[V(NH3)(H2O)5]²⁺ in aqueous solution, octahedral, spin multiplicity 4; ωB97M-V/SMD//B3LYP-D4 with no outer waters; V IAO atomic charge: 1.15 e; intrinsic atomic orbital charge on the ammonia ligand: 0.18 e; mean IAO fragment charge per aquo ligand: 0.13 e; maximum hydrogen IAO charge: 0.434 e; spin density condensed to the vanadium atom: 2.96